* RuIn3(100) surface (No. 62), film 3.6 angstroms in thickness: DFT-PBEsol γ_surf 0.93 J m⁻²
* BaLaPd2Sb2(11-20) surface (No. 164), film 9.1 angstroms in thickness: WC (remark: doubtful: it includes the strain energy of another functional's geometry) γ_surf 0.86 J m⁻²
* SrLa2Sn2(100) surface (No. 127), film 4.5 angstroms in thickness: AM05 γ_surf 0.98 J m⁻²
* Co5Pt2(001) surface (No. 12), film 17.1 angstroms in thickness: HSEsol (remark: doubtful: it includes the strain energy of another functional's geometry) γ_surf 1.84 J m⁻²
* SrInAlGe2(11-20) surface (No. 156), film 6.5 angstroms in thickness: optB88-vdW (remark: doubtful: it includes the strain energy of another functional's geometry) γ_surf 0.73 J m⁻²
* Ga3NPAs(010) surface (No. 44), film 7.4 angstroms in thickness: MS2 (remark: doubtful: it includes the strain energy of another functional's geometry) γ_surf 0.69 J m⁻²
* MnP-type PtSi(110) surface, film 6.1 angstroms in thickness: WC (remark: doubtful: it includes the strain energy of another functional's geometry) γ_surf 1.81 J m⁻²
* Sr3Al2Ge4(110) surface (No. 12), film 7.9 angstroms in thickness: r²SCAN+D3(BJ) γ_surf 0.94 J m⁻²
* Sc2Al3Ge2(100) surface (No. 12), film 14.4 angstroms in thickness: DFT-r2SCAN γ_surf 1.25 J m⁻²
* Ti3InN (C2/m), (100) surface, 8.9 Å film: DFT-HSE06 (remark: doubtful: it includes the strain energy of another functional's geometry) γ_surf 1.73 J m⁻²
* ordered W0.5Mo0.5Si0.5Ge1.5(010) surface (No. 8), film 6.5 angstroms in thickness: DFT-PBEsol γ_surf 2.39 J m⁻²
* Rh5Ge2Si(100) surface (No. 55), film 13.4 angstroms in thickness: DFT-PBEsol γ_surf 1.87 J m⁻²
* BaFeRhAs2 (I-4m2), (100) surface, 7.9 Å film: DFT-HSE06 (remark: doubtful: it includes the strain energy of another functional's geometry) γ_surf 0.06 J m⁻²
* Zr2Sn (P4/nmm), (100) surface, 8.1 Å film: MACE-MPA-0 (machine-learned potential) γ_surf 1.42 J m⁻²
* LiBaGaP2(100) surface (No. 12), film 21.6 angstroms in thickness: DFT-r2SCAN γ_surf 0.96 J m⁻²
* Ca3Zn2Ga(11-20) surface (No. 164), film 7.7 angstroms in thickness: DFT-PBEsol γ_surf 0.80 J m⁻²
* FeCoPd4 (P4/mmm), (101) surface, 10.5 Å film: EAM (force field) γ_surf 1.92 J m⁻²
* Pd5Au4Ag2(100) surface (No. 2), film 4.8 angstroms in thickness: SevenNet-l3i5 (machine-learned potential) γ_surf 1.34 J m⁻²
* PtAg8(001) surface (No. 139), film 4.0 angstroms in thickness: DFT-r2SCAN γ_surf 1.13 J m⁻²
* YNiCuSi2(100) surface (No. 119), film 7.9 angstroms in thickness: DFT-r2SCAN γ_surf 1.87 J m⁻²
* Nb2Ru (I4/mmm), (001) surface, 14.4 Å film: DFT-HSE06 (remark: doubtful: it includes the strain energy of another functional's geometry) γ_surf 3.65 J m⁻²
* HfFeNiSi2(100) surface (No. 119), film 3.7 angstroms in thickness: DFT-HSE06 (remark: doubtful: it includes the strain energy of another functional's geometry) γ_surf 2.34 J m⁻²
* Nb2W8Mo(001) surface (No. 12), film 20.5 angstroms in thickness: DFT-HSE06 (remark: doubtful: it includes the strain energy of another functional's geometry) γ_surf 3.95 J m⁻²
* ordered MnCoSi0.5Ge0.5(11-20) surface (No. 187), film 6.0 angstroms in thickness: DFT (LDA) (remark: doubtful: it includes the strain energy of another functional's geometry) γ_surf 2.54 J m⁻²